{"formula": "orthorhombic Ti2AuB2", "sg": "Cmmm, no. 65", "xc": "r2SCAN", "electron-phonon coupling strength λ": 0.311, "electronic mean free path at T = 300 K [nm]": 10.09}
{"formula": "211 MAX phase vanadium aluminum carbide", "case": "-1.5% biaxial strain in the (10-10) plane, other dimensions held", "xc": "r2SCAN", "electron-phonon coupling strength λ": 0.308, "electronic mean free path at T = 300 K [nm]": 7.771}
{"formula": "cubic CaYZn2", "sg": "Fm-3m, no. 225", "xc": "PBEsol", "electron-phonon coupling strength λ": 0.485, "electronic mean free path at T = 300 K [nm]": 4.961}
{"formula": "Mo3C2", "sg": "C2/m", "xc": "r2SCAN", "remark": "doubtful", "electron-phonon coupling strength λ": 1.441, "electronic mean free path at T = 300 K [nm]": 1.402}